Simulation summary

amorphous InGaZnO4 of low density (4.75 g/cm³), O atom (bonded to 1 In and 2 Ga; 3.05 Å from the defect) at interstitial H (charge -1; as a hydroxyl; nearest metals Zn at 2.5 Å, In at 2.8 Å, Ga at 2.9 Å, In at 2.9 Å and Ga at 3.5 Å)
functional: r2SCAN
remark: such values missed their lab check; a learned potential made the glass; it may ionize in a larger cell; metals trap two of the electrons, and in HSE06 such forms are almost never as stable as charge +1; includes a lasting rearrangement of the glass
quadrupole coupling C_Q of ¹⁷O: 5.54 MHz
field-gradient asymmetry η: 0.42